Calculated properties

compound; space group; case; method; substitution energy [eV]
beta-molybdenum disilicide; -; Br-on-Si substitution, 1 in 18; PET-MAD-S 1.6 (machine-learned potential); 4.1
Ga2CrNb6; P31m; Ge-on-Ga substitution, 1 in 6; PET-MAD-S 1.6 (machine-learned potential); -0.6
B20 AlPt; -; Si-on-Al substitution, 1 in 16; PBEsol; 0.7
PtRhSi; F-43m; Au-on-Pt substitution, 1 in 8; PBEsol; 1.0